formula, symmetry, theory, cell volume per atom [Å³ per atom]
ScCu3, I4/mmm, r2SCAN, 13.9